- Mg2Al2Te5 (space group P-3m1): r2SCAN+rVV10 r2SCAN phonon thermal conductivity in the a direction at room temperature from Boltzmann transport theory 4.62 W/(m K), lattice thermal conductivity along the b axis at room temperature (BTE, r2SCAN) 4.62 W/(m K), κL,c(300 K) from DFT (r2SCAN) + phonon BTE 0.79 W/(m K), κ-weighted median phonon MFP (r2SCAN, BTE, 300 K) 24.1 nm, lattice contribution to the thermal conductivity at room temperature (directional average, single isotope per element, r2SCAN + BTE) 3.43 W/(m K), Γ_4ph/Γ_total of heat-carrying phonons at room temperature (r2SCAN, BTE) 13.4 %
- Ni3InSnSe2 (space group R-3m), (0001) surface, no spin: r2SCAN+rVV10 electron work function 4.78 eV
- YMoC2 (space group Pnma): PBEsol shear modulus G 114 GPa, elastic modulus (E) 290 GPa
- elpasolite-type K2NaGaF6(1 1 0) surface: r²SCAN surface energy σ 0.54 J/m^2
- Ce2ZrO6 (space group P-3m1): the Bethe-Salpeter equation for an X-ray absorption spectrum (on r2SCAN's bands) (remark: at one of O's 3 sites) X-ray absorption cross section at the first maximum of the oxygen K edge from the Bethe–Salpeter equation 1.60 Mb
- PtAu2Sn4 (space group R-3m): r2SCAN+rVV10 ratio of the second-largest to the largest principal plasma energy 1, solar absorption efficiency of a flat surface 30 %, visible light transmittance of a film 10 nm thick 17 %, plasmonic FOM (−Re ε/Im ε) at 633 nm 0.35, reflectance R at λ = 633 nm 64 %, reflectivity difference ΔR between polarisations at λ = 633 nm 10 points
- Sr7ZrN6 (space group Pbcn): HSE06 calculated band gap 1.95 eV
- Y2MnFeO6 (space group P21/c): r²SCAN magnetic moment 0.40 μ_B/atom
- La6TcCo (space group P-31m): r2SCAN with the coupling to phonons Sommerfeld constant γ from r2SCAN 32.29 mJ/(mol K²)
- InGa7As8 (space group F-43m): r2SCAN, of the electrons alone, at long wavelengths birefringence Δn 0.000, refraction index 3.462
- cerium(IV) germanate (space group I41/amd): r²SCAN B0 162 GPa
- Co13Pt3 (space group P-6m2): PBEsol mean atomic volume 11.4 A^3/atom
- MgCrP2O7 (space group C2): HSE06, on the structure from r2SCAN+U, of the electrons alone, at long wavelengths birefringence Δn 0.015, refraction index 1.677
- antifluorite diberyllium carbide: r2SCAN+rVV10 r2SCAN phonon thermal conductivity in the a direction at room temperature from Boltzmann transport theory 110.95 W/(m K), lattice thermal conductivity along the b axis at room temperature (BTE, r2SCAN) 110.95 W/(m K), κL,c(300 K) from DFT (r2SCAN) + phonon BTE 110.95 W/(m K), κ-weighted median phonon MFP (r2SCAN, BTE, 300 K) 64.0 nm, lattice contribution to the thermal conductivity at room temperature (directional average, single isotope per element, r2SCAN + BTE) 112.15 W/(m K), Γ_4ph/Γ_total of heat-carrying phonons at room temperature (r2SCAN, BTE) 7.8 %; vs experiment: thermal conductivity = 20.9 W/(m K) (ceramic, 293 to 697 K, hot-pressed or sintered), thermal conductivity = 21 W/(m K) (cubic, 293 K)
- RuRh2 (space group I4/mmm): r²SCAN mean atomic volume 13.7 A^3/atom
- Ba2OTe (space group P4/nmm): r2SCAN+rVV10 ground-state exciton binding energy including lattice screening 0.0487 eV, radius of the lowest excitonic state with phonon screening 12.6 angstrom, ionic-screening reduction in Eb relative to its value with electronic screening only (lowest exciton, direct or indirect) 64 %, energy below which phonons contribute 90% of the ionic screening 51 meV
- Pr2GeAs (space group Cmcm): r²SCAN mean atomic volume 27.4 A^3/atom
- Ga2VO4 (space group Imma): r2SCAN+U+rVV10 ρ 5.82 g/cm^3, energy above the convex hull of competing phases 43 meV per atom, DOS at EF 0.05 per eV per atom
- Cs2SmF5 (space group Pnma): r2SCAN+rVV10 ρ 5.01 g/cm^3, energy above the convex hull of competing phases 47 meV per atom
- ZnIn2SnP4 (space group I-4): r²SCAN (remark: without LO-TO splitting) highest-frequency Γ mode without LO–TO splitting 351 cm⁻¹
- Li2SiSe3(1 1 0) surface (space group Cmc21): r2SCAN+D4 surface energy σ 0.41 J/m^2
- MgGeO3 (space group R3c): r2SCANh, of the electrons alone, at long wavelengths birefringence Δn 0.011, refraction index 1.885; vs experiment: MgGeO3 (phase not stated): refractive index = 1.759 (at 589 nm, greatest principal value)
- MgCdZn2Se4 (space group I-4): ensemble Monte Carlo (on r2SCAN's valleys corrected by HSE06) average electron velocity over the first 50 nm at 100 kV/cm 3.01 10⁷ cm/s, drift velocity of electrons in an electric field of 100 kV/cm 1.05 10⁷ cm/s
- Er2Cu9Ti12O36 (space group P-3): r2SCAN+U mean atomic volume 10.2 A^3/atom
- BaSe2S (space group P21): r2SCAN+rVV10 magnetic moment 0.00 μ_B/atom
- α-praseodymium metaborate: r2SCAN+rVV10 r2SCAN phonon thermal conductivity in the a direction at room temperature from Boltzmann transport theory 7.89 W/(m K), lattice thermal conductivity along the b axis at room temperature (BTE, r2SCAN) 3.86 W/(m K), κL,c(300 K) from DFT (r2SCAN) + phonon BTE 4.56 W/(m K), κ-weighted median phonon MFP (r2SCAN, BTE, 300 K) 19.9 nm, lattice contribution to the thermal conductivity at room temperature (directional average, single isotope per element, r2SCAN + BTE) 6.57 W/(m K), Γ_4ph/Γ_total of heat-carrying phonons at room temperature (r2SCAN, BTE) 12.0 %
- SrSi4O9 (space group P321): r²SCAN mean atomic volume 11.3 A^3/atom
- Y2ZnTe (space group Cmcm): r²SCAN mean atomic volume 26.6 A^3/atom
- rhombohedral copper(I) ferrite, temperature: 150: r2SCAN+U (remark: without scattering by spins) maximum directional κL at 150 K from the r2SCAN+U phonon Boltzmann transport equation 94.70 W/(m K), average κL at 150 K without isotope scattering (r2SCAN+U, phonon BTE) 65.44 W/(m K), a-axis lattice thermal conductivity κ_lat at 150 K (r2SCAN+U, phonon BTE) 46.27 W/(m K), lattice thermal conductivity along the b axis at 150 K (BTE, r2SCAN+U) 46.27 W/(m K), κL along c at 150 K (r2SCAN+U, phonon BTE) 94.70 W/(m K)
- rhombohedral tetraaluminium tricarbide: HSE06 electronic part of the relative permittivity (εel) 7.03, lowest zone-center optical phonon frequency 178 cm⁻¹, ω_max(Γ) with LO–TO splitting 890 cm⁻¹
- titanium aluminium carbide 312 MAX phase: r2SCAN+rVV10 hyperbolic window width ΔE 0.00 eV, C* 4, L* colour parameter 73, colour coordinate a* 2, b* value -3, lowest plasma energy Ep over electric-field directions 1.70 eV
- BaW2O6 (space group C2/m), temperature: 300: HSE06 lattice contribution to the thermal conductivity at room temperature, maximum over all directions (Boltzmann transport, HSE06) 6.82 W/(m K), orientation-averaged phonon thermal conductivity at room temperature excluding phonon-isotope scattering (BTE with the HSE06 hybrid functional) 5.34 W/(m K), Γ_4ph/Γ_total of heat-carrying modes (300 K, BTE, HSE06) 6.9 %, phonon mean free path at 50% cumulative lattice thermal conductivity at room temperature (BTE, HSE06) 18.4 nm, BTE-calculated a-axis lattice thermal conductivity κL at room temperature at the HSE06 level 6.81 W/(m K), κ_lat along the b axis at room temperature from the phonon Boltzmann equation in HSE06 6.24 W/(m K)